DFT results

formula, space group, method, gravimetric heat capacity at constant volume (298 K) [J g⁻¹ K⁻¹]
CuZrF6·4H2O, P21/c, r²SCAN+rVV10, 0.886
KTe3O6F, R-3, DFT (r2SCAN), 0.416
SrGa2P2, "R-3m, #166", DFT (r2SCAN), 0.396
alpha-manganese(II) selenide, "Fm-3m, #225", DFT (r2SCAN), 0.360
BaNi2Sn2O7, "I4/mmm, #139", r²SCAN+U, 0.397
Cr(SO4)F, "C2/c, #15", r²SCAN+U, 0.680
CuSbO3F, "P-1, #2", DFT (r2SCAN), 0.456
HoMoO4Cl, "C2/m, #12", DFT (r2SCAN), 0.381
Ca3TeS2, "P-3m1, #164", r²SCAN+rVV10, 0.450
AgCuMgF6, "P-31c, #163", DFT (r2SCAN), 0.619
MnSc2ZrS6, "R3, #146", DFT (r2SCAN), 0.530
BaFe2(P2O7)2, "P-1, #2", r²SCAN+U, 0.567
Mn(SCN)2 (manganese thiocyanate), "C2/m, #12", r²SCAN+rVV10, 0.758
LiCrP2O7 (lithium chromium pyrophosphate), "P21, #4", r²SCAN+U, 0.740
GdMoN3, C2/c, DFT (r2SCAN), 0.314
MgAlO(PO4), P21/c, DFT (r2SCAN), 0.776
Mg2GeS4, "I-42m, #121", DFT (r2SCAN), 0.613
Mg3(BO3)(OH)3, "P63/m, #176", DFT (r2SCAN), 1.08
baddeleyite-type scandium oxyfluoride, -, DFT (r2SCAN), 0.730
BaSr5Te6, C2/m, r²SCAN+rVV10, 0.219
YFeW2O8, P-1, r²SCAN+U, 0.353
monazite-type calcium selenate, -, DFT (r2SCAN), 0.603
Al2SiTe, I-42d, r²SCAN+rVV10, 0.418
K2Mn(SO4)2·2H2O, "P-1, #2", r²SCAN+U, 0.803
Na2LiAlP2, Cmce, DFT (r2SCAN), 0.927
MgVSi2O6, C2/c, r²SCAN+U, 0.716
K2TeCl6 (potassium hexachlorotellurate), "P21/c, #14", r²SCAN+rVV10, 0.514
Ag2BeGeSe4, "I-4, #82", DFT (r2SCAN), 0.300
RbAg3Se2, "C2/m, #12", DFT (r2SCAN), 0.259
K6MnTe4, "P63mc, #186", r²SCAN+rVV10, 0.336
BaFe2(P2O7)F2, Pmmn, r²SCAN+U, 0.542
MgPtF6, R-3, DFT (r2SCAN), 0.477